Calculated properties

Crystal & Space group & System & Method & Cell volume per atom [Å^3/atom] \\
\hline
ThTeF2 & Pmmn, no. 59 & - & r²SCAN & 19.5 \\
TiNb5NiPt & Pmm2, no. 25 & (100) biaxial strain, ε = -1.5% & MACE-MPA-0 (machine-learned potential) & 16.5 \\
TaCoAg & Cmcm, no. 63 & uniaxial strain ε = -0.8% along [010] & r²SCAN & 15.2 \\
Pt2Pd3Si4 & P3m1 & at 2.5 GPa & PBEsol+SOC & 15.6 \\
Na3BiAs6Se12 & P-3, no. 147 & - & PET-OMat-S (machine-learned potential) & 28.9 \\
PdNi3Au3In3 & P3m1, no. 156 & (0001) biaxial strain, ε = -1.6% & SOGGA11 & 17.8 \\
PbCdSnS3 & Imm2, no. 44 & - & GGA-PBEsol & 23.1 \\
RbLiRhF6 & P312, no. 149 & - & GGA-PBEsol & 16.2 \\
CaCuCl6 & R-3, no. 148 & - & SevenNet-0 (machine-learned potential) & 24.8 \\
Mg2In4AlZnSn4 & I222 & - & HSE & 25.0 \\
CoPt3Ni2Si3 & Imm2, no. 44 & - & GGA-PBEsol & 13.2 \\
AlBiO3 & C2/m & +1% biaxial strain in the (001) plane & PET-OMat-S+D3(BJ) (machine-learned potential) & 12.3 \\